| formula | symmetry | system | functional | remark | energy of substitution [eV] |
|---|---|---|---|---|---|
| WMoGeSi3 | P4mm, no. 99 | Pb_Mo, 1 in 4 | MS2 | doubtful: it includes the strain energy of another functional's geometry | 7.64 |
| delafossite silver indium oxide | - | Pb_Ag, 1 in 7 | r2SCAN meta-GGA | doubtful: it includes the strain energy of another functional's geometry | 0.34 |
| 1T-platinum diselenide | P-3m1, no. 164 | As_Se, under +1.6% of biaxial strain in the (0001) plane, 1 in 18 | PBE+D3(BJ) | - | 0.11 |
| Si2CGe | R3m, no. 160 | B_C (site 2 of 2), 1 in 8 | DFT (PBEsol) | - | -0.89 |